[PBE0-D3(BJ) on r2SCAN+rVV10 geometries] amorphous MgSiO₃ network, one triplet O2 molecule, at one cell's bottleneck, in a ring of 2 Mg, 4 Si and 6 O atoms, centred 2 Å from the nearest atom of the undisturbed glass, closest contact O to O 2.31 Å (remark: not checked against measurements; a learned potential made the glass; bonds of the glass change; the search can miss sites where the gas takes an electron or reacts; a lower path may be missing): activation energy of permeability (peak of the lowest-barrier path across the glass, gas-phase reference) = 2.56 eV, overall diffusion barrier along the optimal minimum-energy path (MEP) through the glass, referenced to the lowest-energy site = 2.25 eV
[r2SCAN+rVV10] amorphous Ta₂O₅ network, one triplet O2 molecule, at one cell's bottleneck, in a ring of 6 Ta and 6 O atoms, centred 1.8 Å from the nearest atom of the undisturbed glass, closest contact O to O 2.25 Å (remark: not checked against measurements; a learned potential made the glass; bonds of the glass change; the search can miss sites where the gas takes an electron or reacts; the barrier is only a lower bound for its path; one of the path's saddles is unconfirmed, so the barrier may be too low; a lower path may be missing): activation energy of permeability (peak of the lowest-barrier path across the glass, gas-phase reference) = 3.17 eV, overall diffusion barrier along the optimal minimum-energy path (MEP) through the glass, referenced to the lowest-energy site = 2.80 eV, zero-point energy correction to the permeation barrier = 0.06 eV
[rev-vdW-DF2 on r2SCAN+rVV10 geometries] amorphous GeS2, one Ne atom, at one cell's bottleneck, centred 2.69 Å from the nearest atom of the undisturbed glass, closest contact Ne to S 2.78 Å (remark: not checked against measurements; a learned potential made the glass; the top is approximate, as no saddle converged): activation energy of permeability (peak of the lowest-barrier path across the glass, gas-phase reference) = 0.23 eV, overall diffusion barrier along the optimal minimum-energy path (MEP) through the glass, referenced to the lowest-energy site = 0.31 eV
[r2SCAN+rVV10] amorphous SiBCN (hydrogen content 8 at.%, cell composition Si₂₈B₂₄N₅₄C₈H₁₀), one NO molecule, at one cell's bottleneck, in a ring of 2 Si, 5 B, 2 C and 5 N atoms, centred 1.23 Å from the nearest atom of the undisturbed glass, closest contact O to H 1.81 Å (remark: not checked against measurements; the glass is a bond-switching model; the search can miss sites where the gas takes an electron or reacts; for the intact gas, which may also react with the glass): activation energy of permeability (peak of the lowest-barrier path across the glass, gas-phase reference) = 1.37 eV, overall diffusion barrier along the optimal minimum-energy path (MEP) through the glass, referenced to the lowest-energy site = 1.80 eV, zero-point energy correction to the permeation barrier = 0.06 eV
[r2SCAN on r2SCAN+rVV10 geometries] amorphous La₂Si₂O₇ network, one H2O molecule, at one cell's bottleneck, in a ring of 2 La, 3 Si and 5 O atoms, centred 1.6 Å from the nearest atom of the undisturbed glass, closest contact H to O 1.39 Å (remark: not checked against measurements; a learned potential made the glass; bonds of the glass change; for the intact gas, which may also react with the glass; a lower path may be missing): activation energy of permeability (peak of the lowest-barrier path across the glass, gas-phase reference) = 1.24 eV, overall diffusion barrier along the optimal minimum-energy path (MEP) through the glass, referenced to the lowest-energy site = 2.06 eV
[PBE0-D3(BJ) on r2SCAN+rVV10 geometries] amorphous Nb₂O₅ network, one triplet O2 molecule, at one cell's bottleneck, in a ring of 5 Nb and 5 O atoms, centred 2.16 Å from the nearest atom of the undisturbed glass, closest contact O to O 2.47 Å (remark: not checked against measurements; a learned potential made the glass; the search can miss sites where the gas takes an electron or reacts): activation energy of permeability (peak of the lowest-barrier path across the glass, gas-phase reference) = 1.60 eV, overall diffusion barrier along the optimal minimum-energy path (MEP) through the glass, referenced to the lowest-energy site = 1.58 eV
[rev-vdW-DF2 on r2SCAN+rVV10 geometries] amorphous SnO₂ network, one He atom (remark: not checked against measurements; a learned potential made the glass): median permeation barrier over 5 cells (highest point on the lowest-barrier path through the glass, relative to the free gas) = 1.66 eV, median migration energy E_m of 5 model cells (deepest site to the peak of the lowest-barrier path across the glass) = 1.43 eV
[rev-vdW-DF2 on r2SCAN+rVV10 geometries] amorphous Si₂N₂O network, one H2O molecule, at one cell's bottleneck, in a ring of 6 Si, 4 N and 2 O atoms, centred 1.89 Å from the nearest atom of the undisturbed glass, closest contact H to O 1.29 Å (remark: not checked against measurements; a learned potential made the glass; for the intact gas, which may also react with the glass): activation energy of permeability (peak of the lowest-barrier path across the glass, gas-phase reference) = 2.76 eV, overall diffusion barrier along the optimal minimum-energy path (MEP) through the glass, referenced to the lowest-energy site = 3.39 eV
[rev-vdW-DF2 on r2SCAN+rVV10 geometries] amorphous LaAlO3, one H2O molecule, at one cell's bottleneck, centred 1.14 Å from the nearest atom of the undisturbed glass, closest contact H to O 1.40 Å (remark: not checked against measurements; a learned potential made the glass; bonds of the glass change; for the intact gas, which may also react with the glass; the gas reacts beyond the saddle; one of the path's saddles is unconfirmed, so the barrier may be too low; a lower path may be missing): activation energy of permeability (peak of the lowest-barrier path across the glass, gas-phase reference) = 1.64 eV, overall diffusion barrier along the optimal minimum-energy path (MEP) through the glass, referenced to the lowest-energy site = 2.60 eV
[r2SCAN+rVV10] amorphous Hf2Si2O5N2, one triplet O2 molecule, at one cell's bottleneck, in a ring of 6 Si, 4 N and 2 O atoms, centred 2.14 Å from the nearest atom of the undisturbed glass, closest contact O to O 2.30 Å (remark: not checked against measurements; a learned potential made the glass; the search can miss sites where the gas takes an electron or reacts; for the intact gas, which may also react with the glass): activation energy of permeability (peak of the lowest-barrier path across the glass, gas-phase reference) = 1.79 eV, overall diffusion barrier along the optimal minimum-energy path (MEP) through the glass, referenced to the lowest-energy site = 1.78 eV, zero-point energy correction to the permeation barrier = 0.06 eV
[PBE0-D3(BJ) on r2SCAN+rVV10 geometries] amorphous In2O3, one He atom, at one cell's bottleneck, in a ring of 4 In and 4 O atoms, centred 1.68 Å from the nearest atom of the undisturbed glass, closest contact He to O 2.03 Å (remark: not checked against measurements; a learned potential made the glass; a lower path may be missing): activation energy of permeability (peak of the lowest-barrier path across the glass, gas-phase reference) = 2.00 eV, overall diffusion barrier along the optimal minimum-energy path (MEP) through the glass, referenced to the lowest-energy site = 1.51 eV
[PBE0-D3(BJ) on r2SCAN+rVV10 geometries] amorphous ZrSiO₄ network, one triplet O2 molecule, at one cell's bottleneck, in a ring of 5 Zr, 4 Si and 9 O atoms, centred 2.01 Å from the nearest atom of the undisturbed glass, closest contact O to O 2.44 Å (remark: not checked against measurements; a learned potential made the glass; bonds of the glass change; the search can miss sites where the gas takes an electron or reacts): activation energy of permeability (peak of the lowest-barrier path across the glass, gas-phase reference) = 1.22 eV, overall diffusion barrier along the optimal minimum-energy path (MEP) through the glass, referenced to the lowest-energy site = 1.03 eV
[r2SCAN on r2SCAN+rVV10 geometries] amorphous Zr₂Al₂O₇ network, one Ne atom, at one cell's bottleneck, in a ring of 4 Al, 2 Zr and 6 O atoms, centred 1.69 Å from the nearest atom of the undisturbed glass, closest contact Ne to O 2.23 Å (remark: not checked against measurements; a learned potential made the glass; bonds of the glass change): activation energy of permeability (peak of the lowest-barrier path across the glass, gas-phase reference) = 2.64 eV, overall diffusion barrier along the optimal minimum-energy path (MEP) through the glass, referenced to the lowest-energy site = 1.65 eV
[rev-vdW-DF2 on r2SCAN+rVV10 geometries] amorphous Y2O3, one He atom, at one cell's bottleneck, in a ring of 3 Y and 3 O atoms, centred 1.77 Å from the nearest atom of the undisturbed glass, closest contact He to O 2.06 Å (remark: not checked against measurements; a learned potential made the glass; bonds of the glass change; counted from a lower form of the glass): activation energy of permeability (peak of the lowest-barrier path across the glass, gas-phase reference) = 1.68 eV, overall diffusion barrier along the optimal minimum-energy path (MEP) through the glass, referenced to the lowest-energy site = 1.39 eV
[r2SCAN+rVV10] amorphous GeSe₂ network, one Xe atom, bottleneck of one cell, d(center–nearest atom) = 2.04 Å in the unperturbed host, guest–host d_min = 3.29 Å for Xe···Se (remark: not checked against measurements; a learned potential made the glass; the top is approximate, as no saddle converged): activation energy of permeability (peak of the lowest-barrier path across the glass, gas-phase reference) = 1.24 eV, overall diffusion barrier along the optimal minimum-energy path (MEP) through the glass, referenced to the lowest-energy site = 1.33 eV, zero-point energy correction to the permeation barrier = 0.01 eV
[rev-vdW-DF2 on r2SCAN+rVV10 geometries] amorphous Na₂Si₂O₅ network, one H2 molecule, at one cell's bottleneck, in a ring of 2 Na, 3 Si and 5 O atoms, centred 2 Å from the nearest atom of the undisturbed glass, closest contact H to O 2.15 Å (remark: not checked against measurements; a learned potential made the glass; a lower path may be missing): activation energy of permeability (peak of the lowest-barrier path across the glass, gas-phase reference) = 0.84 eV, overall diffusion barrier along the optimal minimum-energy path (MEP) through the glass, referenced to the lowest-energy site = 0.99 eV
[rev-vdW-DF2 on r2SCAN+rVV10 geometries] amorphous As₂Se₃ network, one H2O molecule, bottleneck of one cell, d(center–nearest atom) = 2.07 Å in the unperturbed host, guest–host d_min = 2.15 Å for H···Se (remark: not checked against measurements; a learned potential made the glass; one of the path's saddles is unconfirmed, so the barrier may be too low; a lower path may be missing): activation energy of permeability (peak of the lowest-barrier path across the glass, gas-phase reference) = 0.41 eV, overall diffusion barrier along the optimal minimum-energy path (MEP) through the glass, referenced to the lowest-energy site = 0.88 eV
[r2SCAN on r2SCAN+rVV10 geometries] amorphous GeO₂ network, one H2 molecule, at one cell's bottleneck, in a ring of 7 Ge and 7 O atoms, centred 2.31 Å from the nearest atom of the undisturbed glass, closest contact H to O 2.49 Å (remark: not checked against measurements; a learned potential made the glass; one of the path's saddles is unconfirmed, so the barrier may be too low): activation energy of permeability (peak of the lowest-barrier path across the glass, gas-phase reference) = 0.22 eV, overall diffusion barrier along the optimal minimum-energy path (MEP) through the glass, referenced to the lowest-energy site = 0.26 eV
[r2SCAN on r2SCAN+rVV10 geometries] hydrogenated amorphous silicon, with 10% H (modelled as H12Si108), one Kr atom, at one cell's bottleneck, in a ring of 8 Si atoms, centred 1.65 Å from the nearest atom of the undisturbed glass, closest contact Kr to H 2.54 Å (remark: not checked against measurements; a learned potential made the glass; bonds of the glass change; a lower path may be missing): activation energy of permeability (peak of the lowest-barrier path across the glass, gas-phase reference) = 6.24 eV, overall diffusion barrier along the optimal minimum-energy path (MEP) through the glass, referenced to the lowest-energy site = 5.77 eV
[r2SCAN+rVV10] amorphous TiO₂ network, one triplet O2 molecule, at one cell's bottleneck, in a ring of 5 Ti and 5 O atoms, centred 1.63 Å from the nearest atom of the undisturbed glass, closest contact O to O 2.26 Å (remark: not checked against measurements; a learned potential made the glass; bonds of the glass change; the search can miss sites where the gas takes an electron or reacts): activation energy of permeability (peak of the lowest-barrier path across the glass, gas-phase reference) = 2.52 eV, overall diffusion barrier along the optimal minimum-energy path (MEP) through the glass, referenced to the lowest-energy site = 2.47 eV, zero-point energy correction to the permeation barrier = 0.05 eV
[r2SCAN on r2SCAN+rVV10 geometries] amorphous WO₃ network, one N2 molecule, bottleneck of one cell, d(center–nearest atom) = 3.34 Å in the unperturbed host, guest–host d_min = 3.12 Å for N···O (remark: not checked against measurements; a learned potential made the glass; its cells are open ones, with large voids; the gas only turns or shifts at the saddle; the barrier is only a lower bound for its path; a lower path may be missing): activation energy of permeability (peak of the lowest-barrier path across the glass, gas-phase reference) = -0.03 eV, overall diffusion barrier along the optimal minimum-energy path (MEP) through the glass, referenced to the lowest-energy site = 0.15 eV
[r2SCAN on r2SCAN+rVV10 geometries] amorphous TiSi₂O₆ network, one Ar atom (remark: not checked against measurements; a learned potential made the glass): median permeation barrier over 5 cells (highest point on the lowest-barrier path through the glass, relative to the free gas) = 1.56 eV
[r2SCAN on r2SCAN+rVV10 geometries] BSG dielectric containing four boron atoms per 15 silicon atoms (represented by Si₃₀B₈O₇₂), one NH3 molecule, at one cell's bottleneck, in a ring of 7 Si, 1 B and 8 O atoms, centred 1.77 Å from the nearest atom of the undisturbed glass, closest contact H to O 2.14 Å (remark: not checked against measurements; the glass is a bond-switching model; a lower path may be missing): activation energy of permeability (peak of the lowest-barrier path across the glass, gas-phase reference) = 0.61 eV, overall diffusion barrier along the optimal minimum-energy path (MEP) through the glass, referenced to the lowest-energy site = 1.59 eV
[rev-vdW-DF2 on r2SCAN+rVV10 geometries] OSG (SiCOH) with one methyl group per Si atom (modeled as Si₂₂C₂₂O₃₃H₆₆), one Cl2 molecule, bottleneck of one cell, d(center–nearest atom) = 2.22 Å in the unperturbed host, guest–host d_min = 2.73 Å for Cl···H (remark: not checked against measurements; the glass is a bond-switching model; for the intact gas, which may also react with the glass; what the saddle joins is unconfirmed; the barrier is only a lower bound for its path; a lower path may be missing): activation energy of permeability (peak of the lowest-barrier path across the glass, gas-phase reference) = 0.16 eV, overall diffusion barrier along the optimal minimum-energy path (MEP) through the glass, referenced to the lowest-energy site = 0.45 eV
[r2SCAN on r2SCAN+rVV10 geometries] amorphous SiO_x (x = 1.75) in a supercell of composition Si₄₀O₇₀, one triplet O2 molecule, at one cell's bottleneck, in a ring of 7 Si and 7 O atoms, centred 1.9 Å from the nearest atom of the undisturbed glass, closest contact O to O 2.48 Å (remark: not checked against measurements; the glass is a bond-switching model; the search can miss sites where the gas takes an electron or reacts): activation energy of permeability (peak of the lowest-barrier path across the glass, gas-phase reference) = 1.09 eV, overall diffusion barrier along the optimal minimum-energy path (MEP) through the glass, referenced to the lowest-energy site = 1.19 eV
[rev-vdW-DF2 on r2SCAN+rVV10 geometries] amorphous Sc2O3, one N2 molecule, at one cell's bottleneck, in a ring of 5 Sc and 5 O atoms, centred 1.62 Å from the nearest atom of the undisturbed glass, closest contact N to O 2.15 Å (remark: not checked against measurements; a learned potential made the glass; bonds of the glass change; for the intact gas, which may also react with the glass; the gas is partly an ion, which semilocal DFT favours; a lower path may be missing): activation energy of permeability (peak of the lowest-barrier path across the glass, gas-phase reference) = 4.13 eV, overall diffusion barrier along the optimal minimum-energy path (MEP) through the glass, referenced to the lowest-energy site = 2.98 eV
[rev-vdW-DF2 on r2SCAN+rVV10 geometries] standard-density a-SiO₂ network prepared by the bond-switch technique, one HF molecule, at one cell's bottleneck, in a ring of 8 Si and 8 O atoms, centred 1.98 Å from the nearest atom of the undisturbed glass, closest contact H to O 1.60 Å (remark: not checked against measurements; the glass is a bond-switching model): activation energy of permeability (peak of the lowest-barrier path across the glass, gas-phase reference) = 0.17 eV, overall diffusion barrier along the optimal minimum-energy path (MEP) through the glass, referenced to the lowest-energy site = 0.68 eV
[rev-vdW-DF2 on r2SCAN+rVV10 geometries] amorphous MgAl₂O₄ network, one triplet O2 molecule, at one cell's bottleneck, in a ring of 5 Al and 5 O atoms, centred 1.21 Å from the nearest atom of the undisturbed glass, closest contact O to Al 2.15 Å (remark: not checked against measurements; a learned potential made the glass; bonds of the glass change; the search can miss sites where the gas takes an electron or reacts; for the intact gas, which may also react with the glass; the gas is partly an ion, which semilocal DFT favours; a lower path may be missing): activation energy of permeability (peak of the lowest-barrier path across the glass, gas-phase reference) = 3.26 eV, overall diffusion barrier along the optimal minimum-energy path (MEP) through the glass, referenced to the lowest-energy site = 2.89 eV
[r2SCAN on r2SCAN+rVV10 geometries] amorphous SiO2 with one OH group to six Si (modelled as Si36O75H6), one NO molecule, at one cell's bottleneck, centred 1.18 Å from the nearest atom of the undisturbed glass, closest contact O to H 2.03 Å (remark: not checked against measurements; the glass is a bond-switching model; the search can miss sites where the gas takes an electron or reacts; what the saddle joins is unconfirmed; the top is approximate, as no saddle converged): activation energy of permeability (peak of the lowest-barrier path across the glass, gas-phase reference) = 0.74 eV, overall diffusion barrier along the optimal minimum-energy path (MEP) through the glass, referenced to the lowest-energy site = 0.86 eV
[r2SCAN+rVV10] amorphous SiOCN with 11% H (modelled as Si40O40N18C10H14), one NO molecule, at one cell's bottleneck, in a ring of 8 Si, 2 C, 1 N and 5 O atoms, centred 1.96 Å from the nearest atom of the undisturbed glass, closest contact N to H 2.33 Å (remark: not checked against measurements; the glass is a bond-switching model; the search can miss sites where the gas takes an electron or reacts): activation energy of permeability (peak of the lowest-barrier path across the glass, gas-phase reference) = 0.74 eV, overall diffusion barrier along the optimal minimum-energy path (MEP) through the glass, referenced to the lowest-energy site = 1.12 eV, zero-point energy correction to the permeation barrier = 0.05 eV
[rev-vdW-DF2 on r2SCAN+rVV10 geometries] amorphous Al3O3N, one Kr atom, at one cell's bottleneck, in a ring of 5 Al, 2 N and 3 O atoms, centred 1.84 Å from the nearest atom of the undisturbed glass, closest contact Kr to N 2.47 Å (remark: not checked against measurements; a learned potential made the glass; bonds of the glass change; a lower path may be missing): activation energy of permeability (peak of the lowest-barrier path across the glass, gas-phase reference) = 6.82 eV, overall diffusion barrier along the optimal minimum-energy path (MEP) through the glass, referenced to the lowest-energy site = 3.60 eV
[PBE0-D3(BJ) on r2SCAN+rVV10 geometries] amorphous Y₂Si₂O₇ network, one H2O molecule, at one cell's bottleneck, in a ring of 3 Y, 3 Si and 6 O atoms, centred 1.67 Å from the nearest atom of the undisturbed glass, closest contact H to O 1.72 Å (remark: not checked against measurements; a learned potential made the glass; for the intact gas, which may also react with the glass; a lower path may be missing): activation energy of permeability (peak of the lowest-barrier path across the glass, gas-phase reference) = 1.14 eV, overall diffusion barrier along the optimal minimum-energy path (MEP) through the glass, referenced to the lowest-energy site = 2.76 eV